Computed values

With HSE06 hybrid DFT, we obtain for the Sc-B pair (Sc_{Si}–B_{Si}) in 4H-SiC (4H polytype, charge -1, spin 1/2, on the hexagonal site of Si and the quasi-cubic site of Si, about Cs symmetry, nucleus: C with 1 B at 1.69 Å, 2 Si at 1.88 Å and 1 Sc at 2.15 Å, with the most spin) a smallest-magnitude principal component of the carbon-13 HFC tensor of 18.1 MHz, a ¹³C hyperfine principal value A_2 (intermediate in magnitude) of 18.6 MHz, an A(¹³C) principal value (largest in magnitude) of 191 MHz and a core spin-polarisation contribution to the ¹³C Fermi contact term of -66.4 MHz.